Calculated properties

DFT-r2SCAN run on Sr4MgZnSb4 (space group Cm) finished: average volume per atom = 33.4 Å³ per atom
DFT (LDA) run on RhCu7 (space group Fm-3m), -2% biaxial strain in the (001) plane finished: average volume per atom = 11.1 Å³ per atom